Computed values

YAl₃N₄ (Cm, monoclinic), Re_Al, an ordered alloy, on the 2a site with 4 N neighbours at a mean 1.96 Å by HSE06 -> distance from the Re atom to its nearest neighbour, N (charge +4) 1.79 Å, displacement of the Re atom from the lattice site (charge +4) 0.10 Å, distance from the Re atom to its nearest neighbour, N (charge +3) 1.81 Å, displacement of the Re atom from the lattice site (charge +3) 0.08 Å, distance from the Re atom to its nearest neighbour, N (charge +2) 1.83 Å, displacement of the Re atom from the lattice site (charge +2) 0.10 Å